{"formula": "PdNiGeSi", "sg": "Pmn21", "case": "(010) surface, 11.1 Å film", "xc": "GGA-PBE", "work function φ [eV]": 4.59}